First-principles data

With RPBE, we obtain for the (011) surface plane of YMgCo2Ni2 (#44) (remark: on the second side of (011), next to Co, Ni and Y) a ΔE‡(N2* dissociation, RPBE) of 0.85 eV and a transition-state energy E_TS for dissociative adsorption of N2 with the RPBE functional of 0.014 eV.

Calculations on the (110) surface plane of Mn5Co6Al (#65) with r²SCAN yield an electron work function of 4.17 eV.

Calculations on Tl2Cu2Hf3Se8 (C2/m) with r²SCAN (remark: another defect is cheaper) yield a lowest formation energy of an A_B + B_A antisite defect pair of 2.05 eV.

With r²SCAN, we obtain for MgAgAl (#38) a formation energy from the elements of -0.13 eV atom⁻¹.

With r²SCAN, we obtain for LaNi6Si4 (#187) a net spin moment of 0.00 μB/atom.

With HSE, we obtain for ScSbO4 (#65) a computed smallest valence-to-conduction band separation at the same k-point of 3.50 eV.

Calculations on Ag8In2Ga (#12) with r²SCAN yield a volume per atom of 18.1 Å³ per atom.

With r²SCANh, we obtain for Ag16HgCd7Si8S32 (#8) a formation energy from the elements of -0.59 eV atom⁻¹.

Calculations on CaZr(BO3)2 (R-3) with HSE yield a net spin moment of 0.00 μB/atom.

With r²SCAN, we obtain for a neutral Ag vacancy in SrAgP (#194) (Ag-rich growth conditions) an E_form of 0.00 eV.

Calculations on the (010) surface plane of CdZn2S3 (#36) with r²SCAN+rVV10 yield a surface energy γ of 0.60 J/m².

With r²SCAN+rVV10, we obtain for ZnGaPbBi3 (#44) a ρ of 7.84 g/cm3, an energy relative to competing phases of 118 meV atom⁻¹, a cohesive energy E_c of 2.46 eV atom⁻¹ and an electronic density of states at the Fermi level N(E_F) of 0.13 per eV per atom.

With r²SCAN, we obtain for Co4Ni (#87) a volume per atom of 10.7 Å³ per atom.

Calculations on the (100) surface plane of Y3Cu9Al2 (#71) with r²SCAN yield an electron work function of 3.95 eV.

Calculations on Tm2MoAl3 (R-3m) with r²SCAN (remark: 4f moments left out; the magnetic order is undecided) yield a highest magnetic moment on any atom of 0.18 Bohr magnetons, a magnetization of 0.05 T, an absolute spin polarisation at the Fermi level of 5 % and an energy of the lowest non-ferromagnetic order relative to the ferromagnetic state of 0.0 meV per magnetic atom.

With r²SCAN, we obtain for Pr2NiGe3 (#191) a ρ of 7.19 g/cm3, an energy relative to competing phases of -15 meV atom⁻¹ and an electronic density of states at the Fermi level N(E_F) of 0.40 per eV per atom.